Computed values

gaseous SiFI3, name: fluorotriiodosilane | G0W0@ωB97X-D3(BJ)//ωB97X-D3(BJ) (remark: not checked against measurements) | binding energy of occupied level 9, counted from the highest, with levels of like energy grouped: 21.6 eV | binding energy of occupied level 10, counted from the highest, with levels of like energy grouped: 22.7 eV | binding energy of occupied level 11, counted from the highest, with levels of like energy grouped: 37.6 eV